DFT results

Crystal & Space group & System & Theory & Result \\
\hline
Ge$_4$SeSn$_4$Te$_7$ & P1, no. 1 & Se$_\text{Te}^{0}$ center (site 3 of 7), 32-atom cell & DFT-r2SCAN & calculated widest gap near the Fermi level 0.419 eV; calculated gap between filled and empty levels 0.419 eV \\
Zr2V3Ir & R-3m & Ta substituting for V, 1 in 12 & TM & density of states within about 0.4 eV of the Fermi level 0.837 states/eV per atom \\
Al$_3$CuNi & Cmcm, no. 63 & - & DFT-PBEsol & formation energy -0.30 eV per atom \\
Mo$_5$Nb & C2/m, no. 12 & - & WC & density of states within about 0.4 eV of the Fermi level 0.595 states/eV per atom \\
CuIrMg$_4$ & P4/mmm, no. 123 & Cu$_\text{Mg}^{0}$ center (13-fold site), 24-atom cell & DFT-PBEsol & density of states within about 0.4 eV of the Fermi level 0.327 states/eV per atom \\
AlScZr$_2$ & P4/mmm, no. 123 & Hf$_\text{Zr}$ center, 6.25% Hf & DFT-PBEsol & density of states within about 0.4 eV of the Fermi level 0.942 states/eV per atom \\
C$_2$Mn$_5$Pt & Immm, no. 71 & - & DFT-HSE06 & magnetic moment 2.37 μB per atom \\
Ta2CSeTe & P3m1 & Si substituting for C, 1 in 7 & MVS & density of states within about 0.4 eV of the Fermi level 0.236 states/eV per atom \\